Computed values

We ran DFT (r2SCAN) on polar orthorhombic (Pca21) Hf0.5Zr0.5O2 with Er on 6.25% of the cation sites and compensating vacancies on 1.56% of the O sites ((001) film at 0% biaxial strain, one quasi-random Hf15Zr15Er2O63 cell, uniform polarization reversal with the polar and spacer layers swapping roles) (remark: not checked against measurements) and found that its energy of the reversed state relative to the start, with the dopants left in place is 15.4 meV per formula unit and its spontaneous polarization (half the charge switched along c) is 46.9 μC/cm².
When polar orthorhombic (Pca21) HfO2 with Nd on 6.25% of the cation sites and compensating vacancies on 1.56% of the O sites ((111) film at +2% biaxial strain, one quasi-random Hf30Nd2O63 cell, uniform polarization reversal with the polar and spacer layers swapping roles) is calculated with DFT (PBEsol) (remark: not checked against measurements), the energy of the reversed state relative to the start, with the dopants left in place is 11.8 meV per formula unit and the spontaneous polarization (half the charge switched along c) is 40.2 μC/cm².
We ran DFT (r2SCAN) on vacancy-compensated Be-doped Pca2₁ ZrO₂, Be on 3.12% of cation sites and vacancies on 1.56% of O sites ((001) epitaxial film, biaxial strain of 0%, alloy modelled by one Zr₃₁BeO₆₃ SQS, spatially uniform switching where the spacer layers turn polar and the polar layers turn into spacers) (remark: not checked against measurements) and found that its energy of the reversed state relative to the start, with the dopants left in place is -4.1 meV per formula unit and its spontaneous polarization (half the charge switched along c) is 43.8 μC/cm².
When Pca2₁ HfO₂ with Y on 6.25% and V on 6.25% of the cation sites (σ = 0, one Hf₂₈Y₂V₂O₆₄ SQS supercell, coherent polarization reversal with polar/spacer layer exchange) is calculated with DFT (PBEsol) (remark: not checked against measurements), the energy of the reversed state relative to the start, with the dopants left in place is 0.8 meV per formula unit and the spontaneous polarization (half the charge switched along c) is 47.5 μC/cm².
When Pca2₁ Hf₀.₅Zr₀.₅O₂ with 6.25% Sn on the cation sites (Hf₁₅Zr₁₅Sn₂O₆₄ SQS (one configuration), (001) film strained biaxially by +2%, collective polarization reversal, o-t-o path) is calculated with DFT (r2SCAN) (remark: not checked against measurements; the tetragonal structure is no minimum here, so the path may pass by others), the energy of the reversed state relative to the start, with the dopants left in place is 2.6 meV per formula unit and the spontaneous polarization (half the charge switched along c) is 39.0 μC/cm².
When vacancy-compensated In-doped Pca2₁ HfO₂, In on 6.25% of cation sites and vacancies on 1.56% of O sites ((111) epitaxial film, biaxial strain of 0%, alloy modelled by one Hf₃₀In₂O₆₃ SQS, spatially uniform switching where the spacer layers turn polar and the polar layers turn into spacers) is calculated with DFT (PBEsol) (remark: not checked against measurements), the energy of the reversed state relative to the start, with the dopants left in place is 9.1 meV per formula unit and the spontaneous polarization (half the charge switched along c) is 50.5 μC/cm².
We ran DFT (PBEsol) on Ta,N-codoped polar orthorhombic ZrO₂ (Pca2₁) with Ta on 6.25% of cation sites and N on 3.12% of anion sites (σ = 0, one Zr₃₀Ta₂O₆₂N₂ SQS supercell, coherent polarization reversal with polar/spacer layer exchange) (remark: not checked against measurements) and found that its energy of the reversed state relative to the start, with the dopants left in place is 12.6 meV per formula unit and its spontaneous polarization (half the charge switched along c) is 55.1 μC/cm².
When polar orthorhombic (Pca21) ZrO2 with Mg on 3.12% of the cation sites and Mo on 3.12% of the cation sites (stress-free, one quasi-random Zr30MgMoO64 cell, uniform polarization reversal with the polar and spacer layers swapping roles) is calculated with r²SCAN+rVV10 (remark: not checked against measurements), the energy of the reversed state relative to the start, with the dopants left in place is -1.6 meV per formula unit and the spontaneous polarization (half the charge switched along c) is 52.4 μC/cm².
We ran DFT-LDA on Pca2₁ Hf₀.₅Zr₀.₅O₂ with 6.25% Ce on the cation sites ((001) epitaxial film, biaxial strain of +3%, alloy modelled by one Hf₁₅Zr₁₅Ce₂O₆₄ SQS, spatially uniform switching where the spacer layers turn polar and the polar layers turn into spacers) (remark: not checked against measurements) and found that its energy of the reversed state relative to the start, with the dopants left in place is -0.1 meV per formula unit and its spontaneous polarization (half the charge switched along c) is 44.0 μC/cm².
When Al,Si-codoped polar orthorhombic (Pca2_1) HfO₂ with Al on 12.5% and Si on 6.25% of the cation sites and compensating vacancies on 3.12% of the O sites (σ = 0, one Hf₂₆Al₄Si₂O₆₂ SQS supercell, coherent polarization reversal with polar/spacer layer exchange) is calculated with DFT-LDA (remark: not checked against measurements; includes an atom's hop to another site), the energy of the reversed state relative to the start, with the dopants left in place is -31.7 meV per formula unit and the spontaneous polarization (half the charge switched along c) is 42.3 μC/cm².
When vacancy-compensated Mg-doped Pca2₁ HfO₂, Mg on 3.12% of cation sites and vacancies on 1.56% of O sites (Hf₃₁MgO₆₃ SQS (one configuration), (001) film strained biaxially by +2%, collective polarization reversal, o-t-o path) is calculated with DFT-LDA (remark: not checked against measurements; the tetragonal structure is no minimum here, so the path may pass by others), the energy of the reversed state relative to the start, with the dopants left in place is 7.9 meV per formula unit and the spontaneous polarization (half the charge switched along c) is 47.1 μC/cm².
We ran r²SCAN+rVV10 on Pca2₁ ZrO₂ with 6.25% Sn on the cation sites ((001) epitaxial film, biaxial strain of +2%, alloy modelled by one Zr₃₀Sn₂O₆₄ SQS, spatially uniform switching where the spacer layers turn polar and the polar layers turn into spacers) (remark: not checked against measurements) and found that its energy of the reversed state relative to the start, with the dopants left in place is 0.0 meV per formula unit and its spontaneous polarization (half the charge switched along c) is 41.3 μC/cm².
When polar orthorhombic (Pca21) ZrO2 with Nb on 6.25% of the cation sites and N on 3.12% of the anion sites (stress-free, one quasi-random Zr30Nb2O62N2 cell, uniform polarization reversal with the polar and spacer layers swapping roles) is calculated with DFT (PBEsol) (remark: not checked against measurements), the energy of the reversed state relative to the start, with the dopants left in place is 5.4 meV per formula unit and the spontaneous polarization (half the charge switched along c) is 55.3 μC/cm².
We ran r²SCAN+rVV10 on Pca2₁ Hf₀.₅Zr₀.₅O₂ with Zn on 6.25% and W on 6.25% of the cation sites (σ = 0, one Hf₁₄Zr₁₄Zn₂W₂O₆₄ SQS supercell, coherent polarization reversal with polar/spacer layer exchange) (remark: not checked against measurements) and found that its energy of the reversed state relative to the start, with the dopants left in place is 6.8 meV per formula unit and its spontaneous polarization (half the charge switched along c) is 53.1 μC/cm².
We ran r²SCAN+rVV10 on Pca2₁ ZrO₂:N (3.12% anion-site substitution, 1.56% of O sites vacant for charge compensation) ((001) film, +2% biaxial, Zr₃₂O₆₁N₂ cell, uniform reversal (polar and spacer layers interchange)) (remark: not checked against measurements) and found that its energy of the reversed state relative to the start, with the dopants left in place is 23.8 meV per formula unit and its spontaneous polarization (half the charge switched along c) is 43.1 μC/cm².
When Pca2₁ HfO₂ with 6.25% Ce on the cation sites ((001) epitaxial film, biaxial strain of +1%, alloy modelled by one Hf₃₀Ce₂O₆₄ SQS, spatially uniform switching where the spacer layers turn polar and the polar layers turn into spacers) is calculated with DFT (r2SCAN) (remark: not checked against measurements), the energy of the reversed state relative to the start, with the dopants left in place is 0.0 meV per formula unit and the spontaneous polarization (half the charge switched along c) is 45.8 μC/cm².